Computed values

Crystal & Symmetry & System & Method & Remark & ΔE_sub [eV] \\
\hline
rhombohedral PbRu2TiO6 & R3, No. 146 & Pb-site Ga, on 1 of 4 sublattice sites & r²SCAN & - & -1.61 \\
orthorhombic silver sesquioxide (Ag2O3) & Fdd2, No. 43 & Ag-site Bi, on 1 of 12 sublattice sites & SOGGA & doubtful: it includes the strain energy of another functional's geometry & -2.58 \\